DFT results

Q: What does M06-SX give for Al5Ga3Sb7As (R3m, No. 160)?
A: The computed band gap is 0.87 eV.